Task: estimate the r²SCAN+rVV10 result for NaAg2BiBr4Cl2 (P1) (remark: doubtful: it includes the strain energy of another functional's geometry).
Answer: ΔH_mix relative to NaAg2BiBr6 (R3) and NaAg2BiCl6 (R3) 1.696 meV/atom